First-principles data

Compound & Space group & Case & Method & Remark & Result \\
\hline
Zr₃ZnN(110) surface & Cmcm & film thickness 9.5 Å & DFT-PBEsol & - & mean density of states in a window of roughly ±0.2 eV centred on EF 0.967 states/eV per atom \\
Ru₃Rh(100) surface & Imm2 & film thickness 6.7 Å & DFT-PBEsol & - & mean density of states in a window of roughly ±0.2 eV centred on EF 1.309 states/eV per atom \\
CaRuBN & P4/nmm & (100) surface, 5.4 Å film & DFT-PBEsol & - & mean density of states in a window of roughly ±0.2 eV centred on EF 0.671 states/eV per atom \\
SrAg₂GaS₄(100) surface & I4̄2m & film thickness 13.5 Å & r²SCAN+D3(BJ) & doubtful: the cells may differ in a second way, such as a distortion that only some of them made, so their differences needn't come from the stated change & mean density of states in a window of roughly ±0.2 eV centred on EF 0.401 states/eV per atom \\
Ir₂Co₂NiAl₅ & P2/m & - & BEEF-vdW & - & mean density of states in a window of roughly ±0.2 eV centred on EF 0.419 states/eV per atom \\
HfZrPd4In2 & P-6m2 & (11-20) surface, 11.2 Å film & SOGGA & - & mean density of states in a window of roughly ±0.2 eV centred on EF 0.734 states/eV per atom \\
Co₃Pt₅(110) surface & P4/mmm & film thickness 5.7 Å & DFT-r2SCAN & - & mean density of states in a window of roughly ±0.2 eV centred on EF 0.862 states/eV per atom; spin polarization around the Fermi energy -47.28 %; largest local magnetic moment (spin contribution) 2.306 μB \\
Y₃Co(001) surface & Pnma & film thickness 9.3 Å & DFT-PBEsol & - & mean density of states in a window of roughly ±0.2 eV centred on EF 1.327 states/eV per atom \\
PtIn₂ & Fm3̄m & - & DFT-r2SCAN & - & mean density of states in a window of roughly ±0.2 eV centred on EF 0.362 states/eV per atom; Fermi-surface average of vF 11.94 10⁵ m/s \\
Ca₂PdAu & P2₁/m & - & DFT-HSE06 & - & mean density of states in a window of roughly ±0.2 eV centred on EF 0.302 states/eV per atom \\
CaIrSn(101̄0) surface & P6̄2m & film thickness 18.6 Å & DFT-HSE06 & - & mean density of states in a window of roughly ±0.2 eV centred on EF 0.317 states/eV per atom \\
TiV₂Mo & - & (110) slab, around 9 angstroms thick, outermost titanium swapped out for tantalum & HISS & - & mean density of states in a window of roughly ±0.2 eV centred on EF 0.842 states/eV per atom \\